## CH3N(CH3)CH2CHNCH3 adsorbed on Al-terminated NiAl(100)
rev-vdW-DF2 results
shortest bond from adsorbate N to surface Al: 1.98 Å
shortest bond from adsorbate C to surface Al: 2.09 Å
longest C-N bond length within the adsorbate: 1.51 Å
C-C bond length within the adsorbate: 1.52 Å